formula	space group	system	theory	ΔM_tot per vacancy [Bohr magnetons]
CaPbAl4O8	Imm2	neutral Al vacancy	r²SCAN	1
ScRh4In3	I4/mmm	neutral V_In	r²SCAN	0.00
BaSrNi	C2/m	neutral V_Ni	r²SCAN	1
CaLaAuSi3	Fmmm	neutral V_Au	r²SCAN	0.00
Zn2GeON2	P63mc	neutral V_N	r²SCAN	1
KPbVO4	Pnma	neutral v_O	r²SCAN	0.00
CsAgSe4	P212121	neutral V_Se	r2SCAN+rVV10	0.00
Au2BiSb3	R-3	neutral V_Bi	r2SCAN+rVV10	0.00
ZrPdAl	Amm2	neutral Al vacancy	r²SCAN	0.37
IrAsSe	P213	neutral V_Se	r²SCAN	0.00
HfTi5N5	C2/m	neutral V_N	r²SCAN	0.28
MoSi2O6	C2/c	neutral V_Mo	r2SCAN+U	-6